First-principles data

compound; space group; system; functional; volume [Å³/atom]
TlMgInCl6 (thallium magnesium indium chloride); P312; -; DFT-r2SCAN; 29.3
Ba2SiS4; P2_1/m; -; DFT-HSE06; 27.5
Cd2Sn2AsSb3; C2; uniaxially strained by +1.5% along [100]; DFT-r2SCAN; 33.4
intermetallic NbNiSn; F-43m; at 3 GPa; DFT-HSE06; 17.2
ordered Mg0.5Cd0.5O; R-3m; (0001) in-plane biaxial strain of +2%; PET-OMat-S (machine-learned potential); 11.9
InGaAl2P4 (indium gallium aluminum phosphide); P-4m2; -; vdW-DF3-opt2; 21.8
intermetallic Ca2La4CoNi3; Cm; (001) in-plane biaxial strain of -1%; DFT-HSE06; 26.4
Al2B4AsP5; Cm; -; DFT-HSE06; 14.7
Ta5C2Ge2Sn; R3m; -; PET-MAD-S 1.6 (machine-learned potential); 17.6
Ta2WCN2; Cm; -; PET-MAD-S 1.6 (machine-learned potential); 10.7
MgAu2ZnSn; P3m1; -; DFT-HSE06; 19.9
intermetallic CdZr2Al; P4/mmm; -; DFT-PBEsol; 19.6